First-principles data

With r²SCAN+U, we obtain for LiMnSn2O6 [C2/m] a largest local moment of 3.38 Bohr magnetons, a saturation magnetic polarisation Js of 0.00 T and an energy change from FM to the most stable non-FM ordering of -4 meV per magnetic atom.

With r2SCAN, we obtain for tetragonal La4Co3O10 [I4/mmm] (remark: the magnetic order is undecided) a magnetic moment of 0.00 Bohr magnetons per atom.

Calculations on orthorhombic TlAlSiTe4 [I222] with HSEsol yield a calculated smallest valence-to-conduction band separation at the same k-point of 1.90 eV, a density of 5.52 g cm⁻³ and an E_compound − E_competing phases of -12 meV/atom.

Calculations on triclinic RbV2O5 [P1] with r²SCAN+U yield a volume per atom of 17.3 Å³ per atom.

Calculations on hexagonal FrCsTe [P-62m] with HSE06 yield a calculated smallest valence-to-conduction band separation at the same k-point of 2.13 eV.

Calculations on orthorhombic BiIrSe [Pmn21] with r²SCAN+rVV10 yield a magnetic moment of 0.00 Bohr magnetons per atom.

Calculations on tetragonal Ca2As [I4/mmm] with HSE06 yield a calculated smallest valence-to-conduction band separation at the same k-point of 0.47 eV.

With the learned potential PET-OMat (on structures that it relaxed and DFT didn't), we obtain for spinel LiCrGeO4 [Imma] (ion: Li, by: vacancy) a Li vacancy migration barrier from a machine-learned potential of 0.30 eV and a Li vacancy migration barrier for 3D diffusion (machine-learning potential) of 0.66 eV.

Calculations on tetragonal TaAuAl [P4122] with r2SCAN yield a magnetic moment of 0.00 Bohr magnetons per atom.

Calculations on hexagonal ScCrC2 [P63/mmc] with r2SCAN yield a volume per atom of 10.4 Å³ per atom.

With HSE06, we obtain for trigonal ScBeCF [P-3m1] a calculated electronic band gap of 2.27 eV.

Calculations on cubic HfAuTl [F-43m] with r2SCAN yield a density of 14.15 g cm⁻³ and an E_coh per atom of 4.19 eV per atom.

With HSE06, we obtain for K4PbO4 [P-421c] a calculated smallest valence-to-conduction band separation at the same k-point of 3.18 eV.

With HSE06, we obtain for WBO4 [I41/amd] a calculated smallest valence-to-conduction band separation at the same k-point of 2.49 eV.

With PBE, we obtain for 3R-AgNiO2 [R-3m] a density of 7.06 g cm⁻³, an E_compound − E_competing phases of -22 meV/atom, an E_coh per atom of 3.96 eV per atom and a density of states at the Fermi level of 0.46 per eV per atom.

Calculations on rhombohedral LiMgF3 [R3c] with HSE06 yield a magnetic moment of 0.00 Bohr magnetons per atom.

Calculations on monoclinic LaPI [P21/c] with r²SCAN+rVV10 yield a volume per atom of 30.4 Å³ per atom.

Calculations on monoclinic NiCo(TeO3)2 [P21] with r²SCAN+U yield a magnetic moment of 0.10 Bohr magnetons per atom.

With r2SCAN, we obtain for orthorhombic Ag2CdFe2S5 [Cmc21] a formation energy of -0.48 eV per atom.

With r2SCAN, we obtain for hexagonal WP [P-6m2] (ISPIN = 1) a modulus of rigidity of 156 GPa and an E of 388 GPa.

Calculations on monoclinic Er(OH)2Cl [P21/m] with PBE (remark: 4f moments left out) yield a magnetic moment of 0.00 Bohr magnetons per atom.

Calculations on triclinic Mn2ScMoO6 [P1] with r²SCAN+U yield a density of 4.98 g cm⁻³ and an E_compound − E_competing phases of 33 meV/atom.

Calculations on orthorhombic SrPt2Si [Cmcm] with PBE yield a volume per atom of 20.9 Å³ per atom.

With r²SCAN+D4, we obtain for H4P2O3 [C2] a formation energy of -0.97 eV per atom.